First-principles data

crystal, symmetry, functional, remark, result
CuMgPd2, P4/mmm, PET-OMAD-S (machine-learned potential), doubtful: it relaxed to a cell whose proportions differ from the given one's by over 8%, polycrystalline shear modulus in the Voigt-Reuss-Hill approximation 46.37 GPa; Hill Young's modulus E_H 124.5 GPa; C11 206.0 GPa; C12 77.45 GPa; C13 123.3 GPa; C33 135.9 GPa
Cs4Zn4AsP3, Imm2, MACE-MPA-0 (machine-learned potential), -, polycrystalline shear modulus in the Voigt-Reuss-Hill approximation 22.69 GPa; Hill Young's modulus E_H 55.09 GPa; maximum phonon frequency at Γ (simulation cell) 289.1 1/cm; mixing enthalpy with respect to P63/mmc CsZnP and P63/mmc CsZnAs 3.451 meV/atom; isotropic Poisson ratio (VRH) 0.214; longitudinal sound velocity v_l (polycrystalline) 3.768 km s⁻¹
CdSTe5Zn5, Cm, PET-OMAD-S (machine-learned potential), -, polycrystalline shear modulus in the Voigt-Reuss-Hill approximation 21.79 GPa; Hill Young's modulus E_H 57.01 GPa; maximum phonon frequency at Γ (simulation cell) 289.3 1/cm; isotropic Poisson ratio (VRH) 0.308; longitudinal sound velocity v_l (polycrystalline) 3.743 km s⁻¹; polycrystalline transverse sound velocity 1.971 km s⁻¹
Mg4PbSe2Te3, C2/m, PBEsol, -, polycrystalline shear modulus in the Voigt-Reuss-Hill approximation 30.84 GPa; Hill Young's modulus E_H 77.37 GPa; maximum phonon frequency at Γ (simulation cell) 244.2 1/cm; isotropic Poisson ratio (VRH) 0.255; longitudinal sound velocity v_l (polycrystalline) 4.090 km s⁻¹; polycrystalline transverse sound velocity 2.346 km s⁻¹
Co2RhTi3, P4/mmm, PET-OMat-S (machine-learned potential), -, polycrystalline shear modulus in the Voigt-Reuss-Hill approximation 47.50 GPa; Hill Young's modulus E_H 129.5 GPa; C11 207.7 GPa; C12 108.8 GPa; C13 148.7 GPa; C33 205.1 GPa
BeCd3O4, I-42m, PBEsol, -, polycrystalline shear modulus in the Voigt-Reuss-Hill approximation 32.45 GPa; Hill Young's modulus E_H 89.72 GPa; C11 159.2 GPa; C12 113.6 GPa; C13 113.8 GPa
RhScTi, P4/nmm, PET-OMAD-S (machine-learned potential), -, polycrystalline shear modulus in the Voigt-Reuss-Hill approximation 47.20 GPa; Hill Young's modulus E_H 122.9 GPa; C11 178.9 GPa; C12 61.94 GPa; C13 76.10 GPa; C33 144.7 GPa
MgGeN2, R-3m, PET-OMAD-S (machine-learned potential), -, polycrystalline shear modulus in the Voigt-Reuss-Hill approximation 152.9 GPa; Hill Young's modulus E_H 362.7 GPa; C11 459.7 GPa; C12 115.7 GPa; C13 36.03 GPa; C33 444.9 GPa
AuBr3IK5, Cm, PET-OMAD-S (machine-learned potential), -, polycrystalline shear modulus in the Voigt-Reuss-Hill approximation 6.41 GPa; Hill Young's modulus E_H 16.32 GPa; maximum phonon frequency at Γ (simulation cell) 127.9 1/cm; mixing enthalpy with respect to C2/m K5AuI4 and C2/m K5AuBr4 3.446 meV/atom; isotropic Poisson ratio (VRH) 0.272; longitudinal sound velocity v_l (polycrystalline) 2.449 km s⁻¹
Ca2O8SeW, I-4, r2SCAN, -, polycrystalline shear modulus in the Voigt-Reuss-Hill approximation 41.99 GPa; Hill Young's modulus E_H 108.9 GPa; maximum phonon frequency at Γ (simulation cell) 928.6 1/cm; mixing enthalpy with respect to I41/a CaWO4 and I41/a CaSeO4 -1.708 meV/atom; isotropic Poisson ratio (VRH) 0.296; longitudinal sound velocity v_l (polycrystalline) 5.337 km s⁻¹
MgPd3Ti2, P4/mmm, EAM (force field), doubtful: it relaxed to a cell whose proportions differ from the given one's by over 8%, polycrystalline shear modulus in the Voigt-Reuss-Hill approximation 30.66 GPa; Hill Young's modulus E_H 84.06 GPa; C11 159.9 GPa; C12 60.40 GPa; C13 100.7 GPa; C33 135.9 GPa
Ag2CeCl6Cs, R3, PBEsol, -, polycrystalline shear modulus in the Voigt-Reuss-Hill approximation 5.73 GPa; Hill Young's modulus E_H 16.08 GPa; C11 36.49 GPa; C12 24.46 GPa; C13 22.99 GPa; C33 34.81 GPa